First-principles data

At the PBE level, BGaP$_{2}$ in R3m ((0001) plane strained biaxially by -1%) shows an E$_{strained}$ − E$_{unstrained}$ of 2.423 meV per atom and an average in-plane normal stress (+ tensile, − compressive) of -2.407 GPa.

At the PET-OMAD-S (machine-learned potential) level, O$_{2}$Ti-II ((001) plane strained biaxially by -1%) shows an E$_{strained}$ − E$_{unstrained}$ of 2.298 meV per atom and an average in-plane normal stress (+ tensile, − compressive) of -3.706 GPa.

According to PET-MAD-S 1.6 (machine-learned potential), Hf$_{3}$P$_{2}$S$_{3}$ in P$\bar{6}$2m ((0001) plane strained biaxially by -4.5%) has an E$_{strained}$ − E$_{unstrained}$ of 100.9 meV per atom and an average in-plane normal stress (+ tensile, − compressive) of -20.46 GPa.

At the SevenNet-l3i5 (machine-learned potential) level, CrF3 in R-3c (+3.6% biaxial strain in the (0001) plane) shows an E$_{strained}$ − E$_{unstrained}$ of 4.025 meV per atom and an average in-plane normal stress (+ tensile, − compressive) of 1.467 GPa.

At the PET-MAD-S 1.6 (machine-learned potential) level, In3AlN2Sb2 in Pmm2 (-0.8% uniaxial strain along [010]) shows an E$_{strained}$ − E$_{unstrained}$ of 0.256 meV per atom and a uniaxial stress (+ tensile, − compressive) of -0.467 GPa.

According to PET-OMAD-S (machine-learned potential), ordered Hf$_{0.25}$Zr$_{0.75}$ in P6$_{3}$/mmc ((0001) plane strained biaxially by +1.6%) has an E$_{strained}$ − E$_{unstrained}$ of 5.314 meV per atom and an average in-plane normal stress (+ tensile, − compressive) of 2.405 GPa.

At the PBEsol level, C$_{8}$Rb in P6/mmm ((0001) plane strained biaxially by +1%) (remark: doubtful) shows an E$_{strained}$ − E$_{unstrained}$ of 4.829 meV per atom.

At the non-SCC DFTB (tight binding) level, 2H-CSi (-1.5% uniaxial deformation along [0001], cell otherwise fixed) shows an E$_{strained}$ − E$_{unstrained}$ of 4.055 meV per atom and a uniaxial stress (+ tensile, − compressive) of -8.483 GPa.

At the MACE-MPA-0 (machine-learned potential) level, α-CsSnI3 in Pm-3m (+1.2% uniaxial strain along [111]) shows an E$_{strained}$ − E$_{unstrained}$ of 0.259 meV per atom and a uniaxial stress (+ tensile, − compressive) of 0.140 GPa.

According to PBEsol, GeO$_{8}$Si$_{2}$Sn in C2 (uniaxially strained by +1.2% along [010]) has an E$_{strained}$ − E$_{unstrained}$ of 0.173 meV per atom and a uniaxial stress (+ tensile, − compressive) of 0.339 GPa.

According to PBEsol, IrRu$_{5}$ in P$\bar{6}$m2 (+2.4% uniaxial deformation along [1$\bar{1}$00], cell otherwise fixed) has an E$_{strained}$ − E$_{unstrained}$ of 13.39 meV per atom and a uniaxial stress (+ tensile, − compressive) of 13.88 GPa.

At the SevenNet-0 (machine-learned potential) level, α-Ge$_{3}$N$_{4}$ (+3.6% uniaxial deformation along [0001], cell otherwise fixed) shows an E$_{strained}$ − E$_{unstrained}$ of 13.56 meV per atom and a uniaxial stress (+ tensile, − compressive) of 9.203 GPa.

According to PBEsol, Pb11Bi in Pmm2 (-0.8% uniaxial strain along [001]) (remark: doubtful: the k-mesh, or the interpolation on it, may be too coarse) has an E$_{strained}$ − E$_{unstrained}$ of 0.362 meV per atom and a uniaxial stress (+ tensile, − compressive) of -0.563 GPa.

According to LDA, PbSeSnTe in P4/mmm (+3% uniaxial deformation along [001], cell otherwise fixed) has an E$_{strained}$ − E$_{unstrained}$ of 10.47 meV per atom and a uniaxial stress (+ tensile, − compressive) of 3.643 GPa.

At the MACE-MPA-0 (machine-learned potential) level, ordered NiGe$_{0.5}$Si$_{0.5}$ in P2$_{1}$ ((001) plane strained biaxially by +1.2%) shows an E$_{strained}$ − E$_{unstrained}$ of 1.855 meV per atom and an average in-plane normal stress (+ tensile, − compressive) of 2.023 GPa.

At the LDA level, Ru$_{3}$Ta in Pm$\bar{3}$m (uniaxially strained by +0.5% along [110]) (remark: doubtful: the k-mesh, or the interpolation on it, may be too coarse) shows an E$_{strained}$ − E$_{unstrained}$ of 0.351 meV per atom and a uniaxial stress (+ tensile, − compressive) of 1.970 GPa.

According to PBEsol, Mg$_{3}$Sr in P6$_{3}$/mmc ((0001) plane strained biaxially by +1.5%) (remark: doubtful) has an E$_{strained}$ − E$_{unstrained}$ of 1.669 meV per atom.

According to PET-OMat-S (machine-learned potential), FeNi$_{3}$ in R$\bar{3}$m ((11$\bar{2}$0) plane strained biaxially by +0.5%) has an E$_{strained}$ − E$_{unstrained}$ of 0.614 meV per atom and an average in-plane normal stress (+ tensile, − compressive) of 1.758 GPa.

At the PET-MAD-S 1.6+D3(BJ) (machine-learned potential) level, Pt$_{3}$S$_{2}$Se$_{4}$ in C2/m (-2.4% biaxial strain parallel to (001), zero out-of-plane strain) (remark: doubtful: it relaxed to a cell whose proportions differ from the given one's by over 8%) shows an E$_{strained}$ − E$_{unstrained}$ of 14.60 meV per atom and an average in-plane normal stress (+ tensile, − compressive) of -4.963 GPa.

At the SevenNet-0 (machine-learned potential) level, a 2D form of SSeV (biaxial strain ε$_{∥}$ = +1%) shows an E$_{strained}$ − E$_{unstrained}$ of 0.800 meV per atom and a mean in-plane 2D stress (positive = tensile) of 0.384 N/m.

According to PET-OMat-S (machine-learned potential), Lu$_{2}$Ni$_{3}$Si$_{5}$ in Ibam (uniaxially strained by +2% along [010]) has an E$_{strained}$ − E$_{unstrained}$ of 2.638 meV per atom and a uniaxial stress (+ tensile, − compressive) of 2.833 GPa.

At the PBE level, ordered Mg$_{0.5}$Zn$_{0.5}$F$_{2}$ in P$\bar{4}$2$_{1}$m ((001) plane strained biaxially by +3%) shows an E$_{strained}$ − E$_{unstrained}$ of 8.014 meV per atom and an average in-plane normal stress (+ tensile, − compressive) of 3.912 GPa.

According to PBEsol, GeO$_{2}$Pd in R$\bar{3}$m ((0001) plane strained biaxially by -2.4%) (remark: doubtful) has an E$_{strained}$ − E$_{unstrained}$ of 8.360 meV per atom.

At the PET-OMAD-S (machine-learned potential) level, AlAsInN in Pmm2 ((001) plane strained biaxially by -0.75%) (remark: doubtful: it relaxed to a cell whose proportions differ from the given one's by over 8%) shows an E$_{strained}$ − E$_{unstrained}$ of 0.738 meV per atom and an average in-plane normal stress (+ tensile, − compressive) of -0.857 GPa.